First-principles data

amorphous Ga-Zn-O with Ga:Zn = 1:2, O atom (bonded to 1 Ga and 3 Zn; 2.89 Å from the defect) at an O vacancy holding two H (charge +2; as one H on metal and a hydroxyl; the missing O was bonded to 1 Ga and 3 Zn; nearest metals Ga at 1.7 Å, Zn at 2.1 Å, Zn at 2.3 Å, Zn at 2.9 Å and Ga at 3.4 Å) by r2SCAN meta-GGA (remark: such values missed their lab check; a learned potential made the glass) → ¹⁷O NMR quadrupolar coupling parameter C_Q -2.76 MHz, electric field gradient asymmetry parameter 0.42
In-Ga-Zn oxide (amorphous, 3:1:1 metal atomic ratio), O atom (bonded to 1 In, 1 Ga and 2 Zn; 3.91 Å from the defect) at an O vacancy holding one H (charge -1; as H on metal; the missing O was bonded to 2 In and 1 Ga; nearest metals In at 2.0 Å, Ga at 2.2 Å, In at 2.3 Å, In at 3.4 Å and Ga at 3.6 Å) by r2SCAN meta-GGA (remark: such values missed their lab check; a learned potential made the glass; metals trap two of the electrons, and in HSE06 such forms are almost never as stable as charge +1) → ¹⁷O NMR quadrupolar coupling parameter C_Q -2.10 MHz, electric field gradient asymmetry parameter 0.57
amorphous Ga-Zn oxide (Ga:Zn = 1:1), O atom (bonded to 2 Ga and 1 Zn; 3.64 Å from the defect) at an O vacancy holding two H (charge +2; as one H on metal and a hydroxyl; the missing O was bonded to 2 Ga and 1 Zn; nearest metals Ga at 1.5 Å, Zn at 2.4 Å, Ga at 2.5 Å, Zn at 3.1 Å and Zn at 3.3 Å) by r2SCAN meta-GGA (remark: such values missed their lab check; a learned potential made the glass) → ¹⁷O NMR quadrupolar coupling parameter C_Q 4.89 MHz, electric field gradient asymmetry parameter 0.79
amorphous-phase In2O3, O atom (of a hydroxyl; neighbours In at 2.32 Å (which has 6 O), In at 2.32 Å (5 O), In at 2.38 Å (5 O); H at 0.977 Å; 0.98 Å from the defect) at an O vacancy holding two H (charge +2; as one H on metal and a hydroxyl; the missing O was bonded to 4 In; nearest metals In at 2.1 Å, In at 2.1 Å, In at 2.4 Å, In at 2.6 Å and In at 3.5 Å) by r2SCAN meta-GGA (remark: such values missed their lab check; a learned potential made the glass) → ¹⁷O NMR quadrupolar coupling parameter C_Q -5.40 MHz, electric field gradient asymmetry parameter 0.56
amorphous In-Ga-Zn oxide (In:Ga:Zn = 3:2:1), O atom (bonded to 3 In and 1 Zn; 3.25 Å from the defect) at interstitial H (charge +1; as a hydroxyl; nearest metals Ga at 2.4 Å, Zn at 2.7 Å, In at 2.7 Å, Ga at 2.8 Å and In at 3.2 Å) by HSE06 on r2SCAN geometries (remark: such values missed their lab check; a learned potential made the glass; the sign means little, as η is near 1) → ¹⁷O NMR quadrupolar coupling parameter C_Q -2.38 MHz
amorphous In-Zn-O with In:Zn = 2:1, O atom (bonded to 2 In and 2 Zn; 3.15 Å from the defect) at interstitial H (charge -1; as H on metal; nearest metals In at 1.8 Å, In at 1.9 Å, Zn at 2.9 Å, In at 3.0 Å and In at 3.2 Å) by LAK on r2SCAN geometries (remark: such values missed their lab check; a learned potential made the glass; usually not the lowest form at this charge) → ¹⁷O NMR quadrupolar coupling parameter C_Q -2.19 MHz
amorphous Ga-Zn oxide (Ga:Zn = 1:5), O atom (bonded to 4 Zn at 1.94 to 2.03 Å), defect-free, quenched sample 3 by HSE06 on r2SCAN geometries (remark: such values missed their lab check; a learned potential made the glass) → ¹⁷O NMR quadrupolar coupling parameter C_Q 2.09 MHz
amorphous In-Ga oxide (In:Ga = 1:2), O atom (bonded to 1 In and 2 Ga; 3.05 Å from the defect) at an O vacancy holding two H (charge 0; as two H on metals; the missing O was bonded to 2 Ga; nearest metals Ga at 1.7 Å, Ga at 1.9 Å, Ga at 2.6 Å, In at 3.4 Å and In at 3.5 Å) by HSE06 on r2SCAN geometries (remark: such values missed their lab check; a learned potential made the glass; includes a lasting rearrangement of the glass) → ¹⁷O NMR quadrupolar coupling parameter C_Q 5.22 MHz
amorphous Ga-Zn-O with Ga:Zn = 2:1, O atom (bonded to 2 Ga and 2 Zn; 2.91 Å from the defect) at interstitial H (charge -1; as H on metal; nearest metals Ga at 1.6 Å, Zn at 1.9 Å, Ga at 3.0 Å, Ga at 3.3 Å and Ga at 3.6 Å) by LAK on r2SCAN geometries (remark: such values missed their lab check; a learned potential made the glass; usually not the lowest form at this charge; includes a lasting rearrangement of the glass) → ¹⁷O NMR quadrupolar coupling parameter C_Q -3.81 MHz
In-Ga-Zn oxide (amorphous, 3:1:2 metal atomic ratio), O atom (bonded to 2 In, 1 Ga and 1 Zn; 3.23 Å from the defect) at an O vacancy holding one H (charge -1; as H on metal; the missing O was bonded to 3 In; nearest metals In at 1.9 Å, In at 2.2 Å, In at 2.2 Å, Zn at 3.5 Å and Zn at 3.5 Å) by LAK on r2SCAN geometries (remark: such values missed their lab check; a learned potential made the glass; it may ionize in a larger cell; metals trap two of the electrons, and in HSE06 such forms are almost never as stable as charge +1; includes a lasting rearrangement of the glass) → ¹⁷O NMR quadrupolar coupling parameter C_Q -2.10 MHz
amorphous In-Zn oxide (In:Zn = 1:2), O atom (bonded to 2 In and 2 Zn; 2.90 Å from the defect) at an O vacancy holding one H (charge -1; as H on metal; the missing O was bonded to 1 In and 3 Zn; nearest metals Zn at 1.9 Å, Zn at 2.1 Å, In at 2.3 Å, Zn at 2.4 Å and Zn at 2.8 Å) by r2SCAN meta-GGA (remark: such values missed their lab check; a learned potential made the glass; it may ionize in a larger cell; metals trap two of the electrons, and in HSE06 such forms are almost never as stable as charge +1) → ¹⁷O NMR quadrupolar coupling parameter C_Q 2.41 MHz, electric field gradient asymmetry parameter 0.47
amorphous In-Ga-Zn oxide (In:Ga:Zn = 1:2:1), O atom (bonded to 3 Ga and 1 Zn at 1.94 to 2.06 Å), defect-free, quenched sample 8 by HSE06 on r2SCAN geometries (remark: such values missed their lab check; a learned potential made the glass) → ¹⁷O NMR quadrupolar coupling parameter C_Q 3.05 MHz
In-Ga-Zn oxide (amorphous, 1:1:4 metal atomic ratio), O atom (bonded to 1 Ga and 3 Zn; 3.00 Å from the defect) at an O vacancy holding one H (charge -1; as H on metal; the missing O was bonded to 2 Ga and 2 Zn; nearest metals Zn at 1.3 Å, Ga at 1.9 Å, Ga at 2.4 Å, Zn at 2.5 Å and Zn at 2.9 Å) by HSE06 on r2SCAN geometries (remark: such values missed their lab check; a learned potential made the glass; metals trap two of the electrons, and in HSE06 such forms are almost never as stable as charge +1) → ¹⁷O NMR quadrupolar coupling parameter C_Q -3.30 MHz
amorphous In-Ga oxide (In:Ga = 2:1), O atom (bonded to 2 In and 1 Ga; 1.84 Å from the defect) at interstitial H (charge -1; as a hydroxyl; nearest metals In at 2.6 Å, In at 2.8 Å, In at 2.8 Å, In at 2.8 Å and Ga at 2.8 Å) by LAK on r2SCAN geometries (remark: such values missed their lab check; a learned potential made the glass; metals trap two of the electrons, and in HSE06 such forms are almost never as stable as charge +1; includes a lasting rearrangement of the glass) → ¹⁷O NMR quadrupolar coupling parameter C_Q 3.70 MHz
In-Ga-Zn oxide (amorphous, 5:1:3 metal atomic ratio), O atom (bonded to 1 In, 1 Ga and 1 Zn; to 2 In, 1 Ga and 1 Zn without the defect; 2.83 Å from the defect) at interstitial H (charge -1; as a hydroxyl; nearest metals Zn at 2.3 Å, In at 2.6 Å, Ga at 2.8 Å, In at 2.9 Å and Zn at 3.0 Å) by LAK on r2SCAN geometries (remark: such values missed their lab check; a learned potential made the glass; it may ionize in a larger cell; metals trap two of the electrons, and in HSE06 such forms are almost never as stable as charge +1) → ¹⁷O NMR quadrupolar coupling parameter C_Q 4.98 MHz
amorphous-phase Ga2O3, O atom (of a hydroxyl; neighbours Ga at 1.88 Å (which has 4 O), Ga at 1.92 Å (4 O); H at 0.976 Å; 0.98 Å from the defect) at an O vacancy holding two H (charge +2; as one H on metal and a hydroxyl; the missing O was bonded to 3 Ga; nearest metals Ga at 1.8 Å, Ga at 1.9 Å, Ga at 2.3 Å, Ga at 3.0 Å and Ga at 3.7 Å) by HSE06 on r2SCAN geometries (remark: such values missed their lab check; a learned potential made the glass; the sign means little, as η is near 1) → ¹⁷O NMR quadrupolar coupling parameter C_Q 7.90 MHz, electric field gradient asymmetry parameter 0.81
In-Ga-Zn oxide (amorphous, 2:1:2 metal atomic ratio), O atom (bonded to 2 Ga and 2 Zn; 3.24 Å from the defect) at an O vacancy holding two H (charge +2; as one H on metal and a hydroxyl; the missing O was bonded to 3 In and 1 Zn; nearest metals Zn at 1.9 Å, In at 2.1 Å, In at 2.2 Å, Ga at 3.7 Å and In at 3.8 Å) by r2SCAN meta-GGA (remark: such values missed their lab check; a learned potential made the glass) → ¹⁷O NMR quadrupolar coupling parameter C_Q 4.15 MHz, electric field gradient asymmetry parameter 0.81
In-Ga-Zn oxide (amorphous, 4:1:1 metal atomic ratio), O atom (bonded to 3 In and 1 Ga at 1.87 to 2.45 Å), defect-free, quenched sample 7 by r2SCAN meta-GGA (remark: such values missed their lab check; a learned potential made the glass) → ¹⁷O NMR quadrupolar coupling parameter C_Q 3.22 MHz, electric field gradient asymmetry parameter 0.87
amorphous Ga-Zn-O with Ga:Zn = 5:1, O atom (bonded to 3 Ga; 3.88 Å from the defect) at an O vacancy holding two H (charge +2; as one H on metal and a hydroxyl; the missing O was bonded to 2 Ga and 1 Zn; nearest metals Ga at 1.8 Å, Ga at 2.1 Å, Zn at 2.5 Å, Ga at 2.9 Å and Ga at 3.1 Å) by HSE06 on r2SCAN geometries (remark: such values missed their lab check; a learned potential made the glass) → ¹⁷O NMR quadrupolar coupling parameter C_Q -4.90 MHz
amorphous In-Zn-O with In:Zn = 1:3, O atom (bonded to 2 In and 3 Zn; to 1 In and 3 Zn without the defect; 3.27 Å from the defect) at an O vacancy (charge +2; the missing O was bonded to 1 In and 2 Zn; nearest metals Zn at 2.2 Å, In at 2.2 Å, Zn at 2.2 Å, Zn at 2.5 Å and Zn at 2.8 Å) by r2SCAN meta-GGA (remark: such values missed their lab check; a learned potential made the glass; the sign means little, as η is near 1) → ¹⁷O NMR quadrupolar coupling parameter C_Q -2.16 MHz, electric field gradient asymmetry parameter 0.90
amorphous In-Ga-O with In:Ga = 1:5, O atom (bonded to 3 Ga at 1.88 to 1.95 Å), defect-free, quenched sample 4 by r2SCAN meta-GGA (remark: such values missed their lab check; a learned potential made the glass) → ¹⁷O NMR quadrupolar coupling parameter C_Q 3.12 MHz, electric field gradient asymmetry parameter 0.69
In-Ga-Zn oxide (amorphous, 1:4:1 metal atomic ratio), O atom (bonded to 1 In, 1 Ga and 1 Zn; 2.87 Å from the defect) at interstitial H (charge -1; as H on metal; nearest metals Ga at 1.7 Å, Ga at 1.8 Å, Ga at 2.7 Å, Ga at 2.9 Å and Zn at 3.2 Å) by r2SCAN meta-GGA (remark: such values missed their lab check; a learned potential made the glass; usually not the lowest form at this charge) → ¹⁷O NMR quadrupolar coupling parameter C_Q 5.08 MHz, electric field gradient asymmetry parameter 0.80
In-Ga-Zn oxide (amorphous, 2:1:3 metal atomic ratio), O atom (bonded to 1 In and 2 Zn; 3.57 Å from the defect) at an O vacancy holding one H (charge -1; as H on metal; the missing O was bonded to 2 In and 2 Zn; nearest metals Zn at 1.5 Å, In at 1.7 Å, Zn at 2.1 Å, In at 2.5 Å and In at 3.5 Å) by HSE06 on r2SCAN geometries (remark: such values missed their lab check; a learned potential made the glass; it may ionize in a larger cell; metals trap two of the electrons, and in HSE06 such forms are almost never as stable as charge +1) → ¹⁷O NMR quadrupolar coupling parameter C_Q 3.29 MHz
a-InGaZnO4 obtained at a quenching rate of 270 K ps⁻¹, O atom (bonded to 1 In, 1 Ga and 1 Zn; 3.92 Å from the defect) at an O vacancy with one H 4.0 Å away (charge -1; as H on metal; the missing O was bonded to 2 In and 1 Ga; the metals nearest to the vacant site are Zn at 1.7 Å, In at 2.0 Å, In at 2.5 Å, Zn at 3.0 Å and Ga at 3.5 Å) by LAK on r2SCAN geometries (remark: such values missed their lab check; a learned potential made the glass; it may ionize in a larger cell; metals trap two of the electrons, and in HSE06 such forms are almost never as stable as charge +1) → ¹⁷O NMR quadrupolar coupling parameter C_Q 3.92 MHz
In-Ga-Zn oxide (amorphous, 1:3:6 metal atomic ratio), O atom (neighbours Ga at 1.90 Å (which has 4 O), Zn at 1.97 Å (4 O), Zn at 2.03 Å (3 O), In at 2.17 Å (5 O); 2.61 Å from the defect) at an O vacancy (charge 0; the missing O was bonded to 1 Ga and 3 Zn; nearest metals Ga at 1.6 Å, Zn at 1.7 Å, Zn at 1.8 Å, Zn at 2.7 Å and Zn at 3.0 Å) by HSE06 on r2SCAN geometries (remark: such values missed their lab check; a learned potential made the glass) → ¹⁷O NMR quadrupolar coupling parameter C_Q 2.24 MHz, electric field gradient asymmetry parameter 0.06
In-Ga-Zn oxide (amorphous, 10:1:1 metal atomic ratio), O atom (bonded to 4 In; 2.90 Å from the defect) at an O vacancy (charge 0; the missing O was bonded to 2 In and 1 Ga; nearest metals Ga at 1.5 Å, In at 1.6 Å, In at 2.3 Å, In at 3.2 Å and In at 3.5 Å) by r2SCAN meta-GGA (remark: such values missed their lab check; a learned potential made the glass; the sign means little, as η is near 1) → ¹⁷O NMR quadrupolar coupling parameter C_Q -2.55 MHz, electric field gradient asymmetry parameter 0.94
In-Ga-Zn oxide (amorphous, 1:3:2 metal atomic ratio), O atom (bonded to 3 Ga; 2.87 Å from the defect) at interstitial H (charge +1; as a hydroxyl; nearest metals Ga at 2.4 Å, In at 2.6 Å, Ga at 2.7 Å, Zn at 2.9 Å and Ga at 3.2 Å) by LAK on r2SCAN geometries (remark: such values missed their lab check; a learned potential made the glass) → ¹⁷O NMR quadrupolar coupling parameter C_Q 5.13 MHz
amorphous In-Ga-O with In:Ga = 1:1, O atom (bonded to 3 Ga; 2.68 Å from the defect) at an O vacancy holding one H (charge +1; as H on metal; the missing O was bonded to 1 In and 2 Ga; nearest metals Ga at 1.9 Å, Ga at 1.9 Å, In at 2.4 Å, In at 3.4 Å and Ga at 3.5 Å) by HSE06 on r2SCAN geometries (remark: such values missed their lab check; a learned potential made the glass) → ¹⁷O NMR quadrupolar coupling parameter C_Q 6.09 MHz